1. SiO2 (amorphous, 4.1 surface OH per nm²), Si atom (in a molecule with no bond to the surface; bonded to C and 3 Cl) of intact adsorbed Si(nPr)Cl3, at a coverage of 0.69/nm²: PBEsol ΔSCF on r2SCAN+rVV10 geometries (remark: its lab check passed, but had no case like this; one small patch, and a learned potential made the glass; the surface is metastable, as it has a lower form) BE(Si 2p3/2) relative to E_vac of the surface prior to adsorption (single-line experimental calibration) 108.35 eV, binding energy offset of the silicon 2p3/2 photoemission peak from the substrate's own peak -0.23 eV
2. bare α-Al2O3(0001), Si atom (bonded to 3 H and N, and to O of the surface) of intact adsorbed trisilylamine, coverage 0.73 per nm²: PBEsol ΔSCF on r2SCAN+rVV10 geometries (remark: its lab check passed, but had no case like this; at best metastable, as a reacted form is lower) BE(Si 2p3/2) relative to E_vac of the surface prior to adsorption (single-line experimental calibration) 106.87 eV
3. Si(110) surface with each outermost Si atom capped by one H atom, surface Si atom (bonded to H and 3 Si; 2.0 Å below the adsorbate-free surface's top heavy atom) beside reacted F2 (split into 2 × F (on Si)), at a coverage of 0.80/nm²: HSE06 ΔSCF on r2SCAN+rVV10 geometries (remark: other products may be lower) BE(Si 2p3/2) relative to E_vac of the surface prior to adsorption (single-line experimental calibration) 104.14 eV, binding energy offset of the silicon 2p3/2 photoemission peak from the substrate's own peak 0.18 eV
4. clean m-HfO2(-111), Si atom (bonded to N and 3 C) of intact adsorbed SiMe3(NMe2), at a coverage of 0.76/nm²: PBEsol ΔSCF on r2SCAN+rVV10 geometries (remark: its lab check passed, but had no case like this) BE(Si 2p3/2) relative to E_vac of the surface prior to adsorption (single-line experimental calibration) 106.20 eV
5. bare CoSi2(111) slab whose topmost trilayer is Si–Co–Si, surface Si atom (bonded to 3 Co and Si, and to C of the adsorbate; level with the adsorbate-free surface's top heavy atom) beside intact adsorbed HCHO, at a coverage of 0.91/nm²: RPBE ΔSCF on r2SCAN+rVV10 geometries (remark: its lab check passed, but had no case like this) Si 2p3/2 core-electron binding energy (CEBE) from E_F on a scale anchored to one measured line 99.08 eV, binding energy offset of the silicon 2p3/2 photoemission peak from the substrate's own peak -0.42 eV
6. dimerized (100) surface of Si0.5Ge0.5 with (2×1) periodicity and one hydrogen atom adsorbed on each dimer atom, surface Si atom (bonded to Si and 2 Ge, and to O of the adsorbate; 0.1 Å below the adsorbate-free surface's top heavy atom) beside reacted hexafluoroacetylacetone (enol) (turned into C5H3F6O2 (with H from the slab, on Si)), at a coverage of 0.82/nm²: r2SCAN ΔSCF on r2SCAN+rVV10 geometries (remark: its lab check passed, but had no case like this; one random arrangement of the alloy; other products may be lower) BE(Si 2p3/2) relative to E_vac of the surface prior to adsorption (single-line experimental calibration) 104.93 eV, binding energy offset of the silicon 2p3/2 photoemission peak from the substrate's own peak 0.98 eV, initial-state Si 2p3/2 chemical shift referenced to the substrate signal 0.67 eV, final-state relaxation term in BE(Si 2p3/2) − BE(substrate Si 2p3/2) 0.31 eV
7. clean Rh(111) surface, Si atom (bonded to 2 Cl, and to 3 Rh of the surface) of intact adsorbed SiCl2, at a coverage of 1.01/nm²: RPBE ΔSCF on r2SCAN+rVV10 geometries (remark: its lab check passed, but had no case like this; at best metastable, as a reacted form is lower) Si 2p3/2 core-electron binding energy (CEBE) from E_F on a scale anchored to one measured line 100.29 eV
8. clean Cu(111) surface, Si atom (bonded to 3 H, and to 2 Cu of the surface) of intact adsorbed Si2H6, at a coverage of 1.14/nm²: RPBE ΔSCF on r2SCAN+rVV10 geometries (remark: its lab check passed, but had no case like this; partly dissociated, with a bond stretched by over 18%; at best metastable, as a reacted form is lower) Si 2p3/2 core-electron binding energy (CEBE) from E_F on a scale anchored to one measured line 99.84 eV
9. (0001) face of ruthenium with 25% of its hcp hollows filled by oxygen in a 2×2 superstructure, Si atom (bonded to 3 Cl and Si) of intact adsorbed Si2Cl6, at a coverage of 0.99/nm²: r2SCAN ΔSCF on r2SCAN+rVV10 geometries (remark: its lab check passed, but had no case like this; at best metastable, as a reacted form is lower) Si 2p3/2 core-electron binding energy (CEBE) from E_F on a scale anchored to one measured line 101.62 eV
10. clean C54-TiSi2(001) slab, surface Si atom (bonded to Si and 3 Ti, and to O and N of the adsorbate; 0.1 Å below the adsorbate-free surface's top heavy atom) beside reacted NO (split into N (on Si and Ti) and O (on Si and Ti)), at a coverage of 0.64/nm²: RPBE ΔSCF on r2SCAN+rVV10 geometries (remark: its lab check passed, but had no case like this; the thin slab distorts; the surface is metastable, as it has a lower form; other products may be lower) Si 2p3/2 core-electron binding energy (CEBE) from E_F on a scale anchored to one measured line 100.32 eV, binding energy offset of the silicon 2p3/2 photoemission peak from the substrate's own peak 1.25 eV
11. bare NiAl(110), Si atom (bonded to F and 3 C) of intact adsorbed SiMe3F, coverage 1.08 per nm²: RPBE ΔSCF on r2SCAN+rVV10 geometries (remark: its lab check passed, but had no case like this; the hole is probably overscreened in this small cell) Si 2p3/2 core-electron binding energy (CEBE) from E_F on a scale anchored to one measured line 102.12 eV
12. bare NiSi(010), in the setting Pnma, whose b is the shortest axis, surface Si atom (bonded to 4 Ni, and to C of the adsorbate; level with the adsorbate-free surface's top heavy atom) beside reacted CF3 (split into CF2 (on Si) and F (on Si)), coverage 0.89 per nm²: RPBE ΔSCF on r2SCAN+rVV10 geometries (remark: its lab check passed, but had no case like this; the thin slab distorts; the surface is metastable, as it has a lower form; other products may be lower) Si 2p3/2 core-electron binding energy (CEBE) from E_F on a scale anchored to one measured line 99.20 eV, binding energy offset of the silicon 2p3/2 photoemission peak from the substrate's own peak -0.47 eV